DFT results

| Compound | System | Method | Remark | Activation barrier relative to the adsorbed state [eV] | ETS − E(separated reactants) [eV] |
|---|---|---|---|---|---|
| amorphous HfO2 with 6.7 OH/nm² | reaction Si3H8 → SiH2(SiH3)* + SiH3*, slab cell with a surface area of 1.19 nm² | ωB97M-V//r²SCAN+rVV10 | r2SCAN+rVV10 missed its lab check on barriers; a higher saddle may lie on the way; a lower path may exist; one patch of a glass that a learned potential made; other bonds change too | 1.23 | 0.35 |